DFT results

PBEsol at r2SCAN's lattice predicts that F on O's site next to Si on Hf's site in HfO2 (space group Pca21) (charge +1, at a 3-fold site of O, C1 symmetry) has an average Si–O bond length over 3 bonds to the defect Si of 1.642 Å and a minimum F-Hf bond distance at the defect site of 2.074 Å.
PBEsol at r2SCAN's lattice gives a Si atom occupying an Al lattice site adjacent to an Al vacancy in α-alumina (space group R-3c) (defect charge 0, C3 point symmetry) an average Si–O bond length over 3 bonds to the defect Si of 1.766 Å.